Calculated properties

formula & case & functional & shortest nonbonded distance from adsorbate O to surface Se [Å] \\
\hline
Mo(CO)₆ on a free-standing WSe₂ monolayer & adsorbed without dissociation, 0.66/nm² & r2SCAN+rVV10 & 3.47 \\